Simulation summary

Compound	System	Functional	Remark	Shortest oxygen–zirconium distance, from the molecule to the surface [angstrom]	Shortest hydrogen–oxygen distance, from the molecule to the surface [angstrom]	Relative lengthening of the molecule's most elongated O-H bond upon adsorption [%]	net QTAIM (Bader) charge of the adsorbed species [e]
m-ZrO2(-111) hydroxylated with 4.5 bridging OH nm⁻²	acetic acid adsorbed, 1.33 nm² surface unit cell	r2SCAN+rVV10	includes a rearrangement of the surface	2.22	1.36	13	-0.03